[r²SCAN] PbSnSSe (Cm), P substituting for S (site 1 of 2), 1 in 9 (remark: doubtful: the cells may differ in a second way, such as a distortion that only some of them made, so their differences needn't come from the stated change): cell parameter a = 7.427 Å, b lattice parameter = 12.64 Å, c = 7.346 Å, ΔV/V (per-atom volumes) = -2.642 %
[r²SCAN] RuCo2NiAl4 (P4/mmm): cell parameter a = 5.741 Å, c = 2.905 Å
[GGA-PBEsol] lanthanum rhodium cobalt arsenide La2RhCo3As4 (#115): cell parameter a = 4.171 Å, c = 9.506 Å
[r²SCAN] Fe3Al2Si3 (P-1), Mn substituting for Al (13-fold site), 1 in 8 (remark: doubtful): cell parameter a = 4.585 Å, b lattice parameter = 6.257 Å, c = 7.383 Å, average of the 13 shortest interatomic distances from the doping site = 2.669 Å, ΔV/V (per-atom volumes) = 0.299 %
[r²SCAN] intermetallic Zr3Ir4 (#148), palladium at the iridium position (14-fold site), substitution level 1/16: cell parameter a = 12.30 Å, c = 5.577 Å, average of the 14 shortest interatomic distances from the doping site = 2.997 Å, ΔV/V (per-atom volumes) = 0.145 %
[r²SCAN] intermetallic Mg2La3Al7 (#166): cell parameter a = 5.774 Å, c = 27.48 Å
[r²SCAN] discandium carbide (Sc2C) (#164), phosphorus at the carbon position, substitution level 1/9: cell parameter a = 3.367 Å, c = 5.683 Å, average of the 6 shortest interatomic distances from the doping site = 2.499 Å, ΔV/V (per-atom volumes) = 3.038 %
[r²SCAN] orthorhombic silver aluminium oxide, selenium at the aluminum position, substitution level 1/8: cell parameter a = 5.440 Å, b lattice parameter = 7.061 Å, c = 5.425 Å, average of the 4 shortest interatomic distances from the doping site = 1.844 Å, ΔV/V (per-atom volumes) = 1.863 %